First-principles data

V_Ga(H)_3 defect near the interface of an Al$_2$SiO$_5$ overlayer on GaN(0001), depth 3.5 Å in the GaN, Ga-polar (0001) face against Al$_2$SiO$_5$, interface 1; DFT-HSE06 (remark: one site in one model; its depth differs with its charge; this method missed its lab check); isotropic hyperfine coupling constant A$_{iso}$ of the 14N nucleus with the most spin density, charge state +4: 18.4 MHz
Ga-vacancy defect near the interface of a pseudomorphically strained Al$_{0.5}$Ga$_{0.5}$N epilayer on GaN(0001), 4.2 Å into GaN from interface 2, N-polarity (000$\bar{1}$) face of GaN touching Al$_{0.5}$Ga$_{0.5}$N, 4 bonds to N; DFT-HSE06 (remark: one site in one model; this method missed its lab check); isotropic hyperfine coupling constant A$_{iso}$ of the 14N nucleus with the most spin density, charge state 0: 12.2 MHz
a Ga vacancy near the interface of pseudomorphic Al0.25Ga0.75N on GaN(0001), 4.2 Å into the GaN from interface 2, the N face, (000-1), of GaN against Al0.25Ga0.75N, at a site bonded to 4 N; DFT-HSE06 (remark: one site in one model; this method missed its lab check); isotropic hyperfine coupling constant A$_{iso}$ of the 14N nucleus with the most spin density, charge state 0: 12.4 MHz
N on O's site with added H near the interface of amorphous Al2O3 on amorphous In3GaZn2O8, 0.1 Å into the amorphous In3GaZn2O8 from interface 1; DFT-HSE06 (remark: one site in one model; the passivant doesn't stay bonded at the defect; its depth differs with its charge; this method missed its lab check); isotropic hyperfine coupling constant A$_{iso}$ of the 14N nucleus with the most spin density, charge state +5: 17.3 MHz
N_O point defect close to the interface of amorphous Al$_2$O$_3$ on amorphous InGaZnO$_4$, interface 2, depth 1.4 Å into a-Al$_2$O$_3$, 3 aluminum neighbors; DFT-HSE06 (remark: one site in one model; this method missed its lab check); isotropic hyperfine coupling constant A$_{iso}$ of the 14N nucleus with the most spin density, charge state +2: 33.0 MHz
an N dangling bond (backed by three Ga) with added F near the interface of Al2O3 on GaN(0001), 1.2 Å into the GaN from interface 2, the N face, (000-1), of GaN against Al2O3; DFT-HSE06 (remark: one site in one model; the passivant doesn't stay bonded at the defect; the defect moves or rebonds away from this site; its depth differs with its charge; this method missed its lab check); isotropic hyperfine coupling constant A$_{iso}$ of the 14N nucleus with the most spin density, charge state -1: 34.2 MHz
interstitial N near the a-Al$_2$O$_3$/a-InGaZn$_4$O$_7$ interface, d = 1.7 Å into a-InGaZn$_4$O$_7$ (interface 1), coordination 1 Al + 2 O for charge +3 and 1 O + 3 Zn for charge -1; DFT-HSE06 (remark: one site in one model; this method missed its lab check); isotropic hyperfine coupling constant A$_{iso}$ of the 14N nucleus with the most spin density, charge state 0: 36.8 MHz
an O vacancy with added N near the interface of nitrided SiO2 on the polar faces of 4H-SiC, 0.9 Å into the amorphous SiO2 from interface 1, the Si face, (0001), of 4H-SiC against nitrided SiO2; DFT-HSE06 (remark: one site in one model; this method missed its lab check); isotropic hyperfine coupling constant A$_{iso}$ of the 14N nucleus with the most spin density, charge state 0: 21.9 MHz
N at the O site near the SiO$_2$-on-Al$_{0.25}$Ga$_{0.75}$N polar-face interfaces, 5.5 Å into amorphous SiO$_2$ from interface 2 (N face, (000$\bar{1}$), of Al$_{0.25}$Ga$_{0.75}$N), site bonded to 2 Si; DFT-HSE06 (remark: one site in one model; this method missed its lab check); isotropic hyperfine coupling constant A$_{iso}$ of the 14N nucleus with the most spin density, charge state +2: 28.9 MHz